We ran RPBE on r2SCAN+rVV10 geometries on an orthorhombic (Pca2_1) Hf$_{0.5}$Zr$_{0.5}$O$_2$(001) ferroelectric capacitor with O-terminated IrO$_2$(100) electrodes at zero bias (8 cation planes thick, ordered alloy, rutile IrO2 strained to fit the film, abrupt single-domain model, polarization counted from cubic fluorite, with 1 O added for each outermost cation at its top interface) (remark: not checked against measurements) and found that its energy of the up-polarized state relative to the down-polarized state is -1.02 J/m².
We ran RPBE on r2SCAN+rVV10 geometries on an orthorhombic (Pca2_1) HfO$_2$(001) ferroelectric capacitor with Ti-terminated TiN(111) electrodes at zero bias (8 cation planes thick, rock-salt TiN strained to fit the film, abrupt single-domain model, polarization counted from cubic fluorite, with 1 O removed for each outermost cation at its top interface) (remark: not checked against measurements; an energy is sensitive to spin) and found that its energy of the up-polarized state relative to the down-polarized state is 0.02 J/m².
When a short-circuited Pt(111)/wurtzite AlN(0001)/Pt(111) capacitor (8 cation planes thick, fcc Pt strained to fit the film, abrupt single-domain model, with 2/3 N added for each outermost cation at its top interface) is calculated with PBEsol with a finer k-mesh on r2SCAN+rVV10 geometries (remark: not checked against measurements; an electrode reconstructed), the energy of the up-polarized state relative to the down-polarized state is -0.92 J/m².
We ran PBEsol with a finer k-mesh on r2SCAN+rVV10 geometries on a short-circuited Mo(110)/wurtzite Al$_{0.67}$Sc$_{0.33}$N(0001)/Mo(110) capacitor (8 cation planes thick, ordered alloy with zigzag chains of the rarer cation, bcc Mo strained to fit the film, single domain, with Mg in place of all the outermost cations at its top interface) (remark: not checked against measurements; an interface reacted) and found that its energy of the up-polarized state relative to the down-polarized state is 0.82 J/m².
We ran PBEsol with a finer k-mesh on r2SCAN+rVV10 geometries on an orthorhombic (Pca2_1) ZrO$_2$(111) ferroelectric capacitor with Ru(0001) electrodes at zero bias (6 cation planes thick, hcp Ru strained to fit the film, abrupt single-domain model, polarization counted from cubic fluorite, with 1/2 F added for each outermost cation at its top interface) (remark: not checked against measurements) and found that its energy of the up-polarized state relative to the down-polarized state is -0.25 J/m².
When a shorted capacitor of tetragonal (P4mm) PbTiO3 (001) on SrO-ended SrRuO3(001) and under Pd(001) (17 cation planes thick, ending in TiO2, cubic perovskite SrRuO3 and fcc Pd strained to fit the film, abrupt single-domain model) is calculated with LDA on r2SCAN+rVV10 geometries (remark: not checked against measurements), the energy of the up-polarized state relative to the down-polarized state is 0.08 J/m².
When a shorted capacitor of wurtzite Al0.67Sc0.33N (0001) between Ti-ended TiN(111) electrodes (8 cation planes thick, ordered alloy with zigzag chains of the rarer cation, rock-salt TiN strained to fit the film, single domain, with 1/3 O added for each outermost cation at its top interface) is calculated with LDA on r2SCAN+rVV10 geometries (remark: not checked against measurements; the electrode is strained by up to 5.6%; an interface reacted), the energy of the up-polarized state relative to the down-polarized state is -0.39 J/m².
We ran r2SCAN+rVV10 on a shorted capacitor of polar (Pca21) HfO2 (001) between Mo(110) electrodes (8 cation planes thick, bcc Mo strained to fit the film, abrupt single-domain model, polarization counted from cubic fluorite, with 1 O removed for each outermost cation at its top interface) (remark: not checked against measurements; an energy is sensitive to the k-mesh) and found that its energy of the up-polarized state relative to the down-polarized state is 0.46 J/m².
When ferroelectric orthorhombic (Pca2_1) Hf$_{0.5}$Zr$_{0.5}$O$_2$(001) sandwiched between short-circuited Si-terminated CoSi$_2$(001) electrodes (8 cation planes thick, ordered alloy, fluorite-type CoSi2 strained to fit the film, abrupt single-domain model, polarization counted from cubic fluorite, with 1 O added for each outermost cation at its top interface) is calculated with PBEsol with a finer k-mesh on r2SCAN+rVV10 geometries (remark: not checked against measurements; the electrode is strained by up to 5.1%; an electrode reconstructed), the energy of the up-polarized state relative to the down-polarized state is -0.11 J/m².
We ran RPBE on r2SCAN+rVV10 geometries on a shorted capacitor of wurtzite Al0.67Sc0.33N (0001) on Pt(111) and under Hf-ended HfN(111) (8 cation planes thick, ordered alloy with zigzag chains of the rarer cation, fcc Pt and rock-salt HfN strained to fit the film, abrupt single-domain model) (remark: not checked against measurements) and found that its energy of the up-polarized state relative to the down-polarized state is 2.50 J/m².